Calculated properties

r2SCAN+U+rVV10 predicts that LuCu₆O₈ (space group Fm3̄m, No. 225) has a density of 5.86 g/cm³ and an energy above the convex hull of competing phases of 87 meV per atom.

r²SCAN gives Mn₆Fe₇ (space group I4/mmm, No. 139) a magnetization M of 0.00 μB per atom.

r²SCAN gives ScCu₄In (space group F4̄3m, No. 216) a V/N of 14.4 Å³/atom.

DD-RSH-CAM with spin-orbit coupling gives MoO2(NO3)2 (space group P21/c) a calculated E_gap of 6.57 eV.

HSE06 predicts that KNaSi₂O₅ (space group P2₁/c, No. 14) has a calculated E_gap of 6.42 eV.

r2SCAN+rVV10 predicts that IrSbSe₄ (space group C2/m, No. 12) has a V/N of 23.9 Å³/atom.

r²SCAN predicts that Pd3Ge2 (space group Cmcm) has a V/N of 15.8 Å³/atom.

r2SCAN+U predicts that a neutral oxygen-site vacancy (V_{O}) in NaCa₈SmTi₁₀Si₁₀O₅₀ (space group P1, No. 1) (remark: 4f moments left out) has a vacancy-induced change in total magnetic moment of 2 Bohr magnetons.